Simulation summary

| formula | space group | system | method | remark | result |
|---|---|---|---|---|---|
| orthorhombic Al1 Mg2 Pd2 | No. 71 | uniaxially strained by +1.5% along [001], zero transverse strain | PBEsol | - | density of states within about 0.2 eV of the Fermi level 0.380 states/eV per atom; energy relative to the unstrained cell 1.230 meV/atom; uniaxial stress, positive in tension 1.562 GPa |
| ε-Ti2N | P42/mnm | +0.75% uniaxial strain along [110] | WC | - | density of states within about 0.2 eV of the Fermi level 0.494 states/eV per atom |
| orthorhombic Ti1 W3 | No. 71 | same cell size and shape as TiCr3 | PBEsol | - | density of states within about 0.2 eV of the Fermi level 0.476 states/eV per atom; mean Fermi velocity 7.385 10⁵ m/s |
| tetragonal N1 Pt6 Zn2 | No. 123 | - | SG4 | - | density of states within about 0.2 eV of the Fermi level 0.507 states/eV per atom |
| tetragonal Al1 Mo1 Zn2 | No. 123 | +3% [100]/[001] shear strain | r2SCAN+rVV10 | - | density of states within about 0.2 eV of the Fermi level 0.546 states/eV per atom; mean Fermi velocity 3.816 10⁵ m/s; energy relative to the unstrained cell 4.545 meV/atom; shear stress 3.400 GPa |
| monoclinic Ag1 Br1 Cl1 | No. 11 | +1% uniaxial deformation along [010] | r2SCAN+D3(BJ) | - | density of states within about 0.2 eV of the Fermi level 0.725 states/eV per atom; energy relative to the unstrained cell 0.386 meV/atom; uniaxial stress, positive in tension 0.464 GPa |
| monoclinic Mo3 S4 Se2 | No. 8 | same cell size and shape as Hf3S4Se2 | vdW-DF-cx | - | density of states within about 0.2 eV of the Fermi level 0.802 states/eV per atom; spin polarisation near the Fermi level 11.81 %; largest spin moment on one atom 0.770 μB |
| cubic Rh1 Ti3 | No. 225 | - | rSCAN | not the ground state | density of states within about 0.2 eV of the Fermi level 0.665 states/eV per atom; mean Fermi velocity 2.310 10⁵ m/s; spin polarisation near the Fermi level -54.20 %; largest spin moment on one atom 1.128 μB |
| tetragonal Cr5 Ga2 Zr1 | No. 115 | - | PBEsol | - | density of states within about 0.2 eV of the Fermi level 0.896 states/eV per atom; shear modulus (Hill average) 92.86 GPa; Young's modulus (Hill average) 237.9 GPa; elastic constant C11 335.8 GPa; elastic constant C12 77.93 GPa; elastic constant C13 116.0 GPa |
| tetragonal Cu1 Fe1 N1 | No. 129 | under 4 GPa pressure | r²SCAN | - | density of states within about 0.2 eV of the Fermi level 0.468 states/eV per atom; spin polarisation near the Fermi level -6.52 %; largest spin moment on one atom 3.127 μB |
| LaAuGa6 | P4/mmm | at 20 GPa | r2SCAN+SOC | - | density of states within about 0.2 eV of the Fermi level 0.235 states/eV per atom |
| rhombohedral I4 Mg1 Nb1 | No. 166 | - | r2SCAN+rVV10 | doubtful: a missing or small moment may come from starting with too little spin, or none | density of states within about 0.2 eV of the Fermi level 0.453 states/eV per atom |
| monoclinic As1 Bi1 La4 P1 Sb1 | No. 10 | - | rev-vdW-DF2 | - | density of states within about 0.2 eV of the Fermi level 0.144 states/eV per atom |
| orthorhombic Pd1 V5 | No. 65 | - | LDA | - | density of states within about 0.2 eV of the Fermi level 0.858 states/eV per atom |
| trigonal C1 Ge5 Si2 | No. 156 | -1.5% uniaxial deformation along [11-20] | r²SCAN | - | density of states within about 0.2 eV of the Fermi level 0.063 states/eV per atom; energy relative to the unstrained cell 1.982 meV/atom; uniaxial stress, positive in tension -2.223 GPa |
| CuAuSn | I4/mmm | +4.5% uniaxial strain along [110] | AM05 | - | density of states within about 0.2 eV of the Fermi level 0.305 states/eV per atom; uniaxial stress, positive in tension 2.891 GPa |
| EuPdGe3 | I4mm | on the lattice of EuNiGe3 | N12 | - | density of states within about 0.2 eV of the Fermi level 0.450 states/eV per atom; spin polarisation near the Fermi level 29.94 %; largest spin moment on one atom 6.562 μB |
| orthorhombic Au1 Ti1 Zr1 | No. 74 | same cell size and shape as ZrTiIr | vdW-DF2 | - | density of states within about 0.2 eV of the Fermi level 1.405 states/eV per atom |
| AlB2-type YB2 | - | - | HSE06 | - | density of states within about 0.2 eV of the Fermi level 0.235 states/eV per atom; mean Fermi velocity 7.400 10⁵ m/s |
| Ti3WPd2 | Cmmm | at 1.5 GPa | r²SCAN | - | density of states within about 0.2 eV of the Fermi level 0.900 states/eV per atom |
| orthorhombic C3 Nb2 W1 | No. 38 | - | WC | - | density of states within about 0.2 eV of the Fermi level 0.627 states/eV per atom |
| tetragonal Cu1 Hf1 Zr2 | No. 123 | same cell size and shape as HfZr2Ag | r2SCAN+D3(BJ) | - | density of states within about 0.2 eV of the Fermi level 0.762 states/eV per atom; mean Fermi velocity 2.621 10⁵ m/s |
| tetragonal Cu1 Hf1 Sc2 | No. 123 | -1% uniaxial deformation along [001] | LAK | - | density of states within about 0.2 eV of the Fermi level 1.008 states/eV per atom; mean Fermi velocity 2.748 10⁵ m/s |
| Pb2ZrNbO6 | R3m | - | PBEsol | - | density of states within about 0.2 eV of the Fermi level 0.396 states/eV per atom |